* BaAgPS4 [I-4]: r2SCAN+rVV10 electron mass (in the ab plane) 3.1 m_e, electron mass (along c) 2.2 m_e